DFT results

[HSE06+D3(BJ)] cinnabar (HgS) (#154), tellurium dopant on a mercury site, on 1 of 12 sublattice sites: computed largest Eg near the Fermi energy = 1.335 eV, computed E_gap (HOMO-LUMO) = 1.335 eV; vs experiment: undoped HgS (P3121): band gap 2.0 eV (red form)